Compound; System; Functional; Remark; Adsorption energy, negative when adsorption is favourable [eV]
TaF₅ adsorbed on the amorphous SiO₂ surface carrying 4.1 OH per square nanometre; coverage 0.69 per nm², intact; RPBE-D3//r²SCAN+rVV10; "the same calculation in r2SCAN+rVV10 missed its lab check; one small patch, and a learned potential made the glass; counts from the monomer, though the vapour can be largely dimers; the surface is metastable, as it has a lower form"; -0.99